Computed values

amorphous oxide with a metal composition of In:Ga:Zn = 2:3:1, O atom (bonded to 3 Ga; 2.57 Å from the defect) at an O vacancy holding one H (charge -1; as H on metal; the missing O was bonded to 2 In and 2 Ga; nearest metals In at 1.6 Å, In at 2.1 Å, Ga at 2.2 Å, Ga at 2.3 Å and Zn at 3.4 Å) | r2SCAN (remark: not checked against measurements; a learned potential made the glass; metals trap two of the electrons, and in HSE06 such forms are almost never as stable as charge +1; without the cell's charged background, about 0.2 eV higher per unit of positive charge; with the core hole its sign may differ) | initial-state O 1s core-level binding energy shift relative to the O average in the defect-free film: -0.25 eV | initial-state ΔBE(O 1s) vs. the same atom without the defect: -0.12 eV
H-capped Ge(100)-(2×1) dimer surface, one H per dimer atom, after F substitution of 6.3 H per square nanometre, reaction H(surface) + 1/2 F2(g) → F(surface) + 1/2 H2(g), 1.28 nm² slab cell | rev-vdW-DF2//r²SCAN+rVV10 (remark: r2SCAN+rVV10 missed its lab check on metals) | cumulative average reaction energy up to this coverage, starting from zero: -2.99 eV
α-alumina, calcium–copper complex (Ca_Al–Cu_i), charge +2, spin 1, about C1 symmetry, nucleus: Ca with 6 O at 2.05 to 2.33 Å, part of the defect, 3.88 Å from the atom with the most spin | HSE06 | eQV_zz/h for ⁴³Ca: -4.45 MHz | asymmetry parameter η: 0.23 | spin-up minus spin-down electron count in the atom's Voronoi cell: 0.002 electrons | net p-electron spin within the atom's projector augmented-wave sphere: 0.001 electrons | d contribution to the site's PAW-sphere spin magnetisation: 0.001 electrons
gaseous GeMe2(CF3), name: dimethyl(trifluoromethyl)germanium | CCSD(T)//ωB97X-D3(BJ) (remark: not checked against measurements) | ionization energy without geometry relaxation: 8.35 eV | AIE: 7.30 eV | VEA: 1.34 eV | EA_adiab: 2.11 eV | anion VDE: 2.72 eV
(CH3)3CNH2(ad) on an Ir(111) slab preloaded with 1.9 C5H4Et groups per nm², slab cell with a surface area of 1.61 nm² | rev-vdW-DF2 | Bader net charge Q_ads: 0.17 e | adsorption-induced work function shift Δφ: -0.33 eV | top harmonic vibrational frequency of the adsorbed species: 3321 cm⁻¹
Cu3Al in Pmmn, free-standing 0.63 nm thick (100) film, with the a axis shorter than b, 3 atomic layers, 300 K, current along [001] | PBEsol on rescaled r²SCAN geometries (remark: not checked against measurements) | conductance per unit width in the ballistic limit: 8.20 G₀/nm | ballistic conductance per unit cross-sectional area: 1.01 ×10¹⁵ S/m² | bulk-normalized ballistic conductance per area: 1.06 | electrical conductivity normalized to the bulk value for the same constant relaxation time: 1.06
freestanding ZrO2 membrane with (110) faces and 6 cation layers, derived from the tetragonal P42/nmc polymorph, orientation given for a 3.6 × 3.6 × 5.2 Å bulk cell, each surface carrying 1 adsorbed H2O per 26 Å² | HSE06 on r²SCAN+rVV10 geometries (remark: not checked against measurements; the bare film is only metastable; it may have no barrier to the lower form; sensitive to the arrangement of H; only metastable) | IE shift vs. bare film (from bulk Ev, avg. of both faces): -0.96 eV
single-layer WSe2, recoil ejection of Se from the surface, PKA: outermost Se, 3 Se-W bonds to the surface, polar angle 50° from the outward normal, random unblocked azimuth, 1.51 nm² cell, 0 K | r²SCAN+rVV10 on r²SCAN geometries (remark: not checked against measurements) | unrelaxed binding energy of Se (cost of removal as a neutral atom, all atoms fixed): 6.07 eV
IGZO in P2/m, lithium–zinc complex (Li_Zn–Zn_Ga), Ga and Zn ordered in rows, charge +1, spin 3/2, about C1 symmetry, nucleus: Zn with 4 O at 1.94 to 1.98 Å, 6.26 Å from the atom with the most spin | PBEsol on HSE06 geometries | zinc-67 nuclear quadrupole coupling constant (NQCC): -6.42 MHz | spin-up minus spin-down electron count in the atom's Voronoi cell: 0.042 electrons
clean RuO2(110) surface, ordered monolayer of the carboxylic acid C13H26O2 (R-COOH → RCOO* + H*, R = dodecyl, H* on a surface anion), packing density 5.1 molecules/nm², 2 per supercell | BEEF-vdW on rev-vdW-DF2 geometries (remark: not checked against measurements; r2SCAN+rVV10's magnetism here may be an artefact) | bare-surface work function Φ0: 5.78 eV
a-InGaO (In:Ga = 1:5), O atom (neighbours Ga at 1.84 Å (which has 4 O), Ga at 1.88 Å (4 O), In at 2.26 Å (6 O); 3.8 Å from the defect) at an O vacancy holding one H (charge +1; as H on metal; the missing O was bonded to 3 Ga; nearest metals Ga at 1.5 Å, Ga at 1.9 Å, Ga at 3.4 Å, Ga at 3.6 Å and Ga at 3.6 Å) | LAK on r²SCAN geometries (remark: such values missed their lab check; a learned potential made the glass; includes a lasting rearrangement of the glass; the sign means little, as η is near 1) | C_Q (e²qQ/h) of ¹⁷O: -3.76 MHz | electric field gradient asymmetry parameter: 0.95
α-quartz silica, aluminum–fluorine complex (Al_Si–F_i), lowest-energy configuration for each charge state | HSE06 (remark: the pair may not be bound; the supercell may bias an open shell's anisotropy; not checked against measurements) | defect level E(-1/-2) − Ev, hydrostatic strain with ΔV/V₀ = -1.5%: 3.455 eV | defect level E(-1/-2) − Ev, hydrostatic strain with ΔV/V₀ = +1.5%: 3.465 eV | CTL (-1/-2) referenced to the valence band edge, -2% in-plane biaxial strain on (001): 3.441 eV | CTL (-1/-2) referenced to the valence band edge, +2% in-plane biaxial strain on (001): 3.482 eV | CTL (-1/-2) from the valence band edge at -1% strain, [100] uniaxial loading, most favourable orientation: 3.433 eV | CTL (-1/-2) from the valence band edge at +1% strain, [100] uniaxial loading, most favourable orientation: 3.442 eV
N dangling bond (back-bonded to two Si) near the SiO2/Si3N4 interface, 4.9 Å into the amorphous Si3N4 from interface 1, total charge +1, reaction: N-H → bare N + H on a nearby anion | r2SCAN (remark: one path at one site in one model; the products have a lower arrangement; only H's modes are counted; not checked against measurements) | change in forward barrier height due to zero-point energy, for hydrogen: -0.132 eV | zero-point vibrational energy (ZPVE) correction to the forward barrier height, deuterium case: -0.094 eV | ZPE correction to the reverse activation energy (H): -0.148 eV | ΔZPE‡_rev (D): -0.104 eV | ΔE_ZPE (reaction, H): 0.015 eV | zero-point vibrational energy (ZPVE) correction to the energy of reaction, deuterium case: 0.011 eV
wurtzite AlN co-doped with Li (8.33% of cation sites) and Hf (16.7% of cation sites), σ = 0, Al36Hf8Li4N48 SQS (one configuration), lowest path found for P reversal of 48 f.u., no constraint on the path | LDA (remark: not checked against measurements) | ferroelectric switching barrier: 66.6 meV per formula unit
pre-reaction complex of the gas-phase oxidative addition RhCl3 + PH3 → RhH(PH2)Cl3, spin singlet | PW6B95-D3(BJ)//ωB97X-D3(BJ) (remark: not checked against measurements; a ground state's spin is unsure) | enthalpy relative to the separated reactants at 298 K: -179.3 kJ mol⁻¹
loss of H⁺ and H2O from [Ru(C2HO4)(H2O)5]⁺ to give [Ru(C2O4)(H2O)4] in water, ligand, in any protonation state: oxalate | PBE0-D3(BJ)/SMD//B3LYP-D4 with 12 explicit outer waters (remark: the same calculation in ωB97M-V/SMD missed its lab check; the method's mean absolute error on like measurements is 2.2 log units) | pK_a at 25 °C: 0.1
TiN(111), with a full layer of NH in the places of the next N, reaction N-H* + BCl3 → N-BCl2* + HCl (first ligand exchange), 0.93 nm² cell | r²SCAN+rVV10 (remark: this method missed its lab check on barriers) | activation energy with respect to the adsorbed reactant: 0.80 eV | relative energy of the transition state (zero = separated reactants): -0.10 eV | reverse barrier height with respect to the products in their adsorbed state: 1.04 eV | overall energy barrier including desorption (largest rise from any state to a later one): 0.80 eV
the reaction Rh(EtCp)(chd)* + O* → Rh(chd)* + cyclo[C(CH2CH3)(O)CHCHCHCH]* on Rh(111) precovered with 7.6 O per nm², 1.57 nm² cell, chd: 1,3-cyclohexadiene | rev-vdW-DF2 (remark: this method missed its lab check on clean surfaces' barriers; the layer rearranges into a lower form than its reference; includes a transfer of charge that depends on the cell, and is probably overstated; the layer has a lower arrangement that the search missed; the layer rearranges into a higher form than its reference, and a lower one may exist; the search may have missed a lower arrangement of the layer; the path may rise further; only an estimate, as no saddle converged) | ETS − EIS, with the reactants adsorbed separately as the initial state: 1.79 eV
gaseous InC12H27O3 in the saturated vapor over solid In2(OtBu)6, molecular crystal, P-1 symmetry, 1 formula unit per primitive cell, ordered stand-in for a disordered structure | r²SCAN+rVV10//rev-vdW-DF2 (remark: the same calculation in rev-vdW-DF2 missed its lab check on differences between like compounds; melting and decomposition are ignored; a very soft mode may overstate the entropy and pressure) | molar fraction at a saturation vapour pressure of 1 Torr: 4.4e-07
vitreous GeO2, reaction Ge-O + HBr → Ge-Br + H-O of one molecule with one Ge-O bond, single typical site: bond length 1.76 Å, Ge under attack with 4 O neighbors, departing O with 2 Ge neighbors and a bond angle of 116° | r²SCAN+rVV10 (remark: a learned potential made the glass) | ΔE_ZPE (free gas + empty glass → pre-reactive complex): 0.05 eV
Sc-terminated ScSi(010) surface with one Sc atom at 2.6 Å depth replaced by H, axes c < a < b, H sits at the side of the vacancy, whose formation is included | r²SCAN+rVV10 on rescaled rev-vdW-DF2 geometries (remark: the same calculation in rev-vdW-DF2 missed its lab check on pure metals; run without spin, though it may be magnetic) | ΔE_sub for H replacing Sc, gas-phase ½ H2 and solid Sc references: 3.07 eV | energy change on moving the impurity to this site from an equivalent site 4.8 Å below the surface: -0.14 eV
a-InZnO (In:Zn = 1:3), O atom (bonded to 2 In and 2 Zn; 3.90 Å from the defect) at interstitial H (charge +1; as a hydroxyl; nearest metals Zn at 2.4 Å, Zn at 2.4 Å, Zn at 2.6 Å, Zn at 2.6 Å and In at 2.6 Å) | r2SCAN (remark: such values missed their lab check; a learned potential made the glass) | C_Q (e²qQ/h) of ¹⁷O: 0.40 MHz | electric field gradient asymmetry parameter: 0.57
polar orthorhombic (Pca21) ZrO2 with Sn on 6.25% of the cation sites, (111) film at -2% biaxial strain, one quasi-random Zr30Sn2O64 cell, uniform polarization reversal with oxygen crossing the cation planes, through Pbcm | PBEsol (remark: the same calculation in r2SCAN+rVV10 missed its lab check; real films switch at far lower fields) | forward-switching intrinsic Ec, from the steepest gradient of the energy–polarization path: 13.0 MV/cm | Ec,int from the path's maximum slope, backward direction: 13.1 MV/cm
TS2 for cleavage of the Ge–Se bond of the GeSe model cluster GeH2(OH)-SeGeH3 by HCl in water, 3 further explicit waters, etchant at 1 mol/L, its parts already together, associative path; at this point: Ge-Se breaks | B3LYP-D4/C-PCM | Ge-Se bond distance (bond to the leaving group): 3.717 Å | magnitude of the imaginary frequency ν‡: 46 cm⁻¹